{"compound": "MoP", "space_group": "P-6m2", "system": "free-standing 4.93 nm thick (0001) film, 31 atomic layers, both faces Mo-terminated", "method": "RPBE on rescaled r2SCAN geometries", "electronic density of states at the Fermi energy, N(E_F) [states/(eV atom)]": 0.484}
{"compound": "clean Ru(0001)", "system": "reaction HfCl4 → HfCl3* + Cl*, 1.01 nm² cell, gas at 10 Pa", "method": "transition-state theory on r2SCAN+rVV10", "remark": "this method missed its lab check on sticking probabilities; the saddle may be that of another motion", "Arrhenius activation energy referenced to the adsorbed state at 250 °C [eV]": 0.09, "base-10 logarithm of the Arrhenius A factor for reaction from the adsorbed precursor state in s⁻¹ at 250 °C": 12.7, "log10 of the rate constant from the adsorbed state in s⁻¹ at 250 °C": 11.7, "log k_b (base 10, backward reaction, s⁻¹) at 250 °C": 11.6, "lg(r_f / s⁻¹) per site, reverse reaction excluded, T = 250 °C": 4.1}